Computed values

[DFT-LDA] GaGeSbSe4 (R3m): calculated E_gap = 0.0 eV